Simulation summary

YbCo2 in Fd-3m, +3% biaxial strain in the (001) plane | SOGGA (remark: 4f moments left out) | density of states N(E) averaged over approximately E<sub>F</sub> ± 0.2 eV 1.388 states/eV per atom | DOS spin polarization near E<sub>F</sub> -52.03 % | maximum spin magnetic moment on a single atom 1.252 μ_B | total energy per atom referenced to zero strain 4.109 meV atom⁻¹ | average in-plane stress (tensile positive) 2.011 GPa